Simulation summary

Within PET-OMat-S (machine-learned potential), MgHf (R-3m) is found to have a lowest zone-center optical phonon frequency (negative if imaginary) of 103.2 cm^-1.

Within PET-OMat-S+D3(BJ) (machine-learned potential), In$_3$GaSe$_3$S (P3m1, trigonal) (remark: without LO-TO splitting) is found to have a highest Γ-point phonon frequency of 269 cm^-1.

Within PBE, KLuS$_2$ (R$\bar{3}$m, rhombohedral) is found to have an incompressibility of 46 GPa.

Within PBE, MoVF6Cl2 (Fm-3m) (remark: not the ground state) is found to have a unit cell dimension a of 8.163 Å, a crystallographic density D$_x$ of 4.051 g/cm^3 and an average nearest-neighbor distance ⟨d$_{NN}$⟩ of 2.169 Å.